{"compound": "bare Ir(111) surface", "system": "N atom (bonded to 2 C and Hf; one of 2 alike) of intact adsorbed Hf(NMe2)4, adsorbed at an areal density of 0.98/nm²", "method": "RPBE ΔSCF on r²SCAN+rVV10 geometries", "remark": "not checked against measurements", "core-level N 1s binding-energy shift (relative to N bonded to 2 C and Hf in gaseous Hf(NMe2)4, after adding the adsorbate-free surface's work function) [eV]": -0.11}
{"compound": "monoclinic HfO2", "space_group": "P21/c", "system": "vanadium (V, which isn't a vacancy) on Hf's site, net spin 2 μB at charge -1 and 3 μB at charge -2", "method": "HISS", "remark": "such values missed their lab check", "vertical emission energy if radiative (electron capture at charge -1) [eV]": 0.26, "vertical photoionization energy (electron release from charge -2) [eV]": 2.64}
{"compound": "Al(CH3)3 adsorbed on Al/Ni-terminated NiAl(110) precovered with 3.7 (Cp) per nm²", "system": "1.64 nm² cell", "method": "RPBE//rev-vdW-DF2", "remark": "a rough estimate, and no saddle", "energy to press the molecule through the layer, relative to the gas [eV]": 2.04}
{"compound": "polar orthorhombic (Pca21) ZrO2 with Lu on 6.25% of the cation sites and Ta on 6.25% of the cation sites", "system": "no applied stress, one SQS realization with cell contents Zr28Lu2Ta2O64", "method": "HSE06", "remark": "not checked against measurements", "lattice constant a [Å]": 5.269, "lattice constant b [Å]": 5.059, "lattice constant c [Å]": 5.086}